Calculated properties

1. hexagonal boron nitride, $\mathrm{H_{N}}$ center: G0W0@r²SCAN + r²SCAN+rVV10 relaxation energies (remark: the host's gap may be too narrow; a doubtful quasiparticle; not converged with the cell's size; not checked against measurements) ε(2+/0) − E$_v$ 1.60 eV
2. clean Ru(0001), F atom (in F4W; bonded to W, and to Ru of the surface; one of 2 alike) of the adsorbed product of the step WF5* → WF4* + F* (earlier: WF6 dissociates at its bond to F), coverage 0.99 per nm²: r²SCAN on r²SCAN+rVV10 geometries (remark: the product may have lower forms) F Bader charge (ground state) -0.67 e, Bader charge on core-ionised F, counting the hole's positive charge -0.03 e, screening electrons gained by the adsorbate with the core hole (Bader count, which overstates charge transfer) 0.66, peak-to-peak variation of the initial-state fluorine 1s shift among like atoms 0.07 eV
3. amorphous InGaZnO4 of low density (4.75 g/cm³), O atom (bonded to 1 Ga and 2 Zn at 1.81 to 1.92 Å), defect-free, quenched sample 8: HSE06 on r²SCAN geometries (remark: such values missed their lab check; a learned potential made the glass) nuclear quadrupole coupling constant C_Q of ¹⁷O 3.89 MHz
4. clean TiO$_2$ anatase (101), ordered monolayer of the phosphonic acid C10H6F17O3P (R-PO(OH)2 → RPO3H* + H*, R = 1H,1H,2H,2H-perfluorodecyl, H* on a surface anion), 2.07 molecules per nm², 2 per cell: rev-vdW-DF2 (remark: this kind of calculation missed its lab check) height of the monolayer's topmost atom above that of the uncoated surface, excluding hydrogen atoms 10.2 Å
5. aqueous reaction with reactants H$_2$O and GeF(OH)$_3$ and products HF and Ge(OH)$_4$, undissociated molecules at 1 mol/L in pure water, no explicit solvent: DLPNO-CCSD(T)/CBS//B3LYP-D4 plus ωB97M-V/SMD solvation (remark: checked against only a few measurements; the continuum hydrates HF too weakly) Gibbs free energy of reaction at 25 °C 18.6 kJ/mol
6. Al(C$_2$H$_5$)Cl/CoAl(110) with mixed Al/Co termination: rev-vdW-DF2 (remark: this method missed its lab check) ΔE$_f$ [Al(s), CH$_4$(g), HCl(g), H$_2$(g) reference] -1.49 eV
7. gas-phase reaction Hf(CH3O)(MeCp)2(CH3) + HOSiH2OSiH2OH → Hf(OSiH2OSiH2OH)(CH3O)(MeCp)2 + CH4, second reactant: a molecular model of a pair of neighbouring silanols; surface modeled: silica: ωB97X-D3(BJ) molar activation entropy from infinitely separated reactants along the singlet reaction path at 1 bar and 298 K -246.8 J/(mol K), ZPE(TS) − ΣZPE(isolated reactants) for the singlet path 5.5 kJ/mol
8. bare TiN (100) substrate, Ga atom (bonded to 3 C, and to N of the surface) of intact adsorbed GaEt3, coverage 0.86 per nm²: RPBE ΔSCF on r²SCAN+rVV10 geometries (remark: its lab check passed, but had no case like this; its calibration, in a metal, may not carry over; the hole is probably overscreened in this small cell) Ga 2p3/2 core-level binding energy (CLBE, Fermi-level reference, aligned to one measured peak) 1117.20 eV
9. the gas-phase dissociative electron attachment e⁻ + ZrHF → ZrF + H⁻: CCSD(T)//ωB97X-D3(BJ) (remark: not checked against measurements; a ground state's spin is unsure) thermochemical onset at 0 K 2.07 eV
10. the gas-phase ion-pair formation e⁻ + Ti(O)H → TiO⁺ + H⁻ + e⁻: ωB97M-V//ωB97X-D3(BJ) (remark: not checked against measurements) thermochemical onset at 0 K 8.67 eV
11. amorphous In-Ga-Zn-O (In:Ga:Zn = 3:1:1), O atom (bonded to 2 In, 1 Ga and 1 Zn; 3.04 Å from the defect) at an O vacancy holding two H (charge 0; as two H on metals; the missing O was bonded to 1 In and 3 Zn; nearest metals Zn at 1.9 Å, Zn at 2.1 Å, In at 2.1 Å, Zn at 2.8 Å and Zn at 3.3 Å): r2SCAN (remark: not checked against measurements; a learned potential made the glass; with the core hole its sign may differ) O 1s BE shift (initial state only) vs. mean O BE of the defect-free film 0.36 eV, initial-state oxygen 1s core-electron binding energy minus that of the same atom without the defect -0.03 eV
12. amorphous SiO$_2$ surface bearing 4.1 OH groups per nm², bis(cyclopentadienyl)dimethylhafnium adsorbed on a full inhibitor layer of (dimethylamino)trimethylsilane (bound by SiMe3(NMe2) + H* → SiC3H9* + C2H7N; 2.8 per nm²), 1.45 nm² cell, gas at 10 Pa: transition-state theory on ωB97M-V//r²SCAN+rVV10 (remark: not checked against measurements; one patch of a glass that a learned potential made; the slab has a lower form; with estimated vibrations) log10(equilibrium coverage) of the molecularly adsorbed species at 250 °C, as a fraction of sites and with reactions neglected -8.0
13. an adlayer of SiH3 on Mo(110), 1.12 nm² cell: r²SCAN+rVV10//rev-vdW-DF2 E$_{form}$ per adsorbate (mean, 0.9 nm⁻², reference states SiH$_4$(g), H$_2$(g)) -2.36 eV, E$_{form}$ per adsorbate (mean, 1.8 nm⁻², reference states SiH$_4$(g), H$_2$(g)) -2.48 eV, E$_{form}$ per adsorbate (mean, 2.7 nm⁻², reference states SiH$_4$(g), H$_2$(g)) -2.43 eV
14. cubic tungsten (Im-3m, #229), suspended (110)-oriented film, 0.67 nm in thickness,, 3 atomic layers, with 7 Cl atoms/nm² adsorbed in an ordered layer on the top face: PBEsol + non-self-consistent spin-orbit coupling on rescaled r²SCAN geometries electronic density of states D(E$_F$) per atom of the conducting material 0.842 states/(eV atom)
15. O vacancy with added F near the amorphous SiO$_2$/amorphous InGaZnO$_4$ interface (model 2), 1.2 Å into the amorphous InGaZnO4 from interface 1: HISS (remark: one site in one model; not checked against measurements) E$_b$(F) at constant q = +1 (vs. free F atom, E$_b$ > 0 means bound) 6.22 eV, F binding energy with E$_F$ at the conduction band edge of a-InGaZnO$_4$ (free-atom reference, positive = bound) 5.34 eV
16. α-alumina (R-3c, #167), $\mathrm{P_{i}}$ center: r²SCAN with HSE06 band edges (remark: a lower state may be missing; not converged with the cell's size; an unsure finite-size correction; the host's gap may be too narrow) ε(5+/4+) − E$_v$ 1.44 eV, E$_c$ − ε(5+/4+) 6.67 eV, ε(4+/3+) − E$_v$ 2.28 eV, E$_c$ − ε(4+/3+) 5.83 eV, ε(3+/+) − E$_v$ 4.75 eV, E$_c$ − ε(3+/+) 3.36 eV
17. Σ19 (32-50) twin boundary in WC-type MoP: LAK + Landauer transport (remark: the same calculation in r2SCAN missed its lab check on pure metals' clean boundaries) area-normalized resistance 2.88 fΩ m², ⟨R⟩, average electron reflection probability 62.7 %, ballistic Landauer conductance per unit area 0.2180 ×10¹⁵ S/m²
18. the reaction NO* → N* + O* on Al-terminated RuAl(100): optB88-vdW//rev-vdW-DF2 (remark: the same calculation in rev-vdW-DF2 missed its lab check) forward barrier E$_a$,fwd, referenced to the adsorbed reactant 0.00 eV
19. hydroxylated monoclinic ZrO2(-111), with 4.5 bridging OH per nm², Hf atom (in C11H24HfN3; bonded to 3 N and 5 C, and to O of the surface) of reacted HfCp(NMe2)3 (turned into C11H24HfN3 (with H from the slab, on O)), coverage 0.75 per nm²: PBEsol ΔSCF on r²SCAN+rVV10 geometries (remark: not checked against measurements; other products may be lower; less sure for a transition metal in a compound) binding-energy shift of the Hf 4f7/2 photoemission line relative to the Hf site bonded to 3 N and 5 C in the gas-phase HfCp(NMe2)3 precursor 0.02 eV
20. step in which adsorbed TaF$_5$ and adsorbed SiH$_3$ react to give adsorbed TaF$_4$ and adsorbed SiH$_3$F on Si-terminated TaSi$_2$(10-12): harmonic transition-state theory on optB88-vdW//rev-vdW-DF2 (remark: the same calculation in rev-vdW-DF2 missed its lab check on barriers; the saddle is only one stage's, and another may be higher; DFT didn't follow the whole path) log10 of the forward reaction rate per site in s⁻¹ at unit coverages and 200 °C 3.5, log10 of the forward reaction rate per site in s⁻¹ at unit coverages and 300 °C 4.9, log10 of the forward reaction rate per site in s⁻¹ at unit coverages and 400 °C 5.9, log10 k$_b$ (s⁻¹ per site, unit coverages) at 300 °C 4.2
21. reaction [Cu(H$_2$O)$_6$]²⁺ + C$_2$H$_2$O$_2$S²⁻ ⇌ [Cu(C$_2$H$_2$O$_2$S)(H$_2$O)$_3$] + 3 H$_2$O in aqueous solution, ligand, in any protonation state: thioglycolate: PBE0-D3(BJ)/SMD//B3LYP-D4 with 12 explicit outer waters (remark: the same calculation in ωB97M-V/SMD missed its lab check; the method's mean absolute error on like measurements is 2.2 log units) log stability constant (log₁₀ K) at 25 °C 17.6
22. 5-atom Pd cluster adsorbed on Si(111) whose top Si atoms each carry one CH$_3$, lowest heaped or upright form: r²SCAN+rVV10 (remark: may include a change of the surface itself) shortest Pd-Pd internuclear distance in the cluster 2.51 Å, minimum distance to surface H atoms 1.92 Å, net atomic charge summed over the cluster, Bader method -0.43 e, net spin magnetization of the cluster by Hirshfeld partitioning 1.8 Bohr magnetons, adhesion energy relative to the free cluster frozen in its supported geometry (positive = bound) 2.40 eV
23. O interstitial in an amorphous In-Ga mixed oxide (In:Ga = 1:2 by moles of metal), at a site where it rests at charge 0 as a peroxide ion, with O bonded to Ga at 1.82 Å, and O bonded to Ga at 1.81 Å, Ga at 2.22 Å, Fermi level at the conduction band minimum, against ½O2: HSE06 (remark: a learned potential made the glass; not checked against measurements, and a related check on crystals missed; one site in one model) ΔE$_f$ (charge 0) 1.21 eV
24. amorphous In-Ga-Zn-O (In:Ga:Zn = 2:1:2), Ga atom (bonded to 5 O; 3.20 Å from the defect) at an O vacancy (charge 0; the missing O was bonded to 1 In and 2 Ga; nearest metals Ga at 1.6 Å, Ga at 1.6 Å, In at 2.7 Å, Ga at 3.2 Å and Zn at 3.3 Å): HSE06 on r²SCAN geometries (remark: such values missed their lab check; a learned potential made the glass) ⁷¹Ga C_Q 13.5 MHz
25. clean Si(001)-2×1, reaction BH3(g) → BH2* + H* (dissociative adsorption; BH2 goes to the Sb atom and H to the Si atom) at the two atoms of one dimer (bare Si and bare Sb), 2.36 nm² cell: HSE06-D3(BJ)//r²SCAN+rVV10 (remark: r2SCAN+rVV10 missed its lab check on barriers; a higher saddle may lie on the way) relative energy of the transition state (zero = separated reactants) -0.58 eV
26. [Cu(SO$_4$)$_2$(H$_2$O)$_4$]²⁻ in aqueous solution, octahedral, doublet, ligand bound by 2 sulfuryl O; ligand, in any protonation state: sulfate: ωB97M-V/SMD//B3LYP-D4 with no outer waters HOMO energy level (E$_{HOMO}$) -9.853 eV, E$_{LUMO}$ (possibly a diffuse state) -0.431 eV, implicit solvation energy -783.8 kJ/mol, electric dipole moment with respect to the center of mass 0.05 D
27. gas-phase dissociation ScMe2(OH)⁺ → ScMe2 + OH⁺: ωB97M-V//ωB97X-D3(BJ) (remark: not checked against measurements) ΔE$_{diss}$(0 K) 10.34 eV
28. clean Cu(111), inhibitor layer of methoxytrimethylsilane (bound by SiMe3(OMe) → SiC4H11O* + ½ H2), 1.48 nm² cell: rev-vdW-DF2//r²SCAN+rVV10 (remark: r2SCAN+rVV10 missed its lab check on layers' densities and losses; this layer may not form) ΔE$_{rxn}$ per added molecule, 0 → 0.7 nm⁻² 0.27 eV, ΔE$_{rxn}$ per added molecule, 0.7 → 1.3 nm⁻² 0.15 eV, ΔE$_{rxn}$ per added molecule, 1.3 → 2 nm⁻² 0.22 eV
29. V_O defect in amorphous In-Zn oxide, In/Zn = 1/3, 153-atom sample no. 6: HSE06 (relaxed in HSE06) (remark: a learned potential made the glass; not checked against measurements; the RPA puts such levels lower in energy) (+2/0) charge transition level below the conduction band minimum, between the most stable site of each charge state -0.53 eV
30. gaseous RhF2⁻, triplet, anion of: rhodium difluoride: ωB97X-D3(BJ) center-to-ligand Rh-F separation 1.951 Å, bond angle ∠(F–Rh–F) 180 °
31. rutile cell of 8 TiO$_2$ formula units with 2 Ti replaced with La and 1 O atom removed, lowest arrangement found, (110) film at +2% biaxial strain, space group P1: PBEsol (remark: not checked against measurements; the rutile cell is partly reconstructed; for one orientation of the dopants) calculated E$_{gap}$ 2.61 eV
32. the gas-phase ligand exchange SnCl2 + Si2H6 → SnHCl + SiH3SiH2Cl: PW6B95-D3(BJ)//ωB97X-D3(BJ) (remark: not checked against measurements; the saddle lies below the separated products) 298 K activation enthalpy for the singlet channel measured from the separated-reactant asymptote 64.9 kJ/mol